CsBrCl2 in P63/mmc / HSE06 / calculated smallest direct gap: 3.991 eV
C₁₁H₇AuIN in P1̄ / revTPSS / calculated smallest direct gap: 2.754 eV